Computed values

* aqueous [Hg(NO3)(OH)(H2O)2], distorted seesaw, singlet, ligand bound by 1 O; ligand, in any protonation state: nitrate: B3LYP-D4/C-PCM with no outer waters bond length between Hg and the ligand O atom 2.128 angstrom, d(Hg–OH) 2.024 angstrom, min. Hg–water bond length 2.649 angstrom, longest Hg–O(aqua) distance 2.660 angstrom